Simulation summary

1. Sc4GeS2 (Cmcm), compare: mixture: BEEF-vdW against the same mixture relaxed again energy in BEEF-vdW above the mixture of its competing phases 32 meV per atom
2. MgHgS2 (Pmn2_1), light: 450, lifetime: 1, gap: G0W0, bands: semilocal: G0W0@r²SCAN, with r²SCAN's spin-orbit correction calculated band gap in the cell 2.13 eV
3. K3Cu3As2 (R-3m): hybrid DFT (HSE06) calculated least direct gap 2.06 eV, calculated band gap with spin-orbit coupling 2.03 eV
4. CsTa(PO4)2 (C2/m): DFT (r2SCAN) formation energy -2.69 eV/atom